Calculated properties

At the r2SCAN shifted to the HSE06 gap level, LiLaCd2O4 (Cmcm, orthorhombic) shows an index of refraction for a-polarized light (589 nm) of 2.20, a refractive index nb at 589 nm of 2.13 and a refractive index n in the crystallographic c direction at λ = 589 nm of 2.13.